{"compound": "ordered AlSe0.5S0.5", "space_group": "Pmn21", "method": "PET-MAD-S 1.6 (machine-learned potential)", "remark": "without LO-TO splitting", "highest optical phonon frequency at Γ [cm^-1]": 465}